## NaTiFeBiO6 (space group R3)
HSE06 results
average volume per atom: 11.6 A^3/atom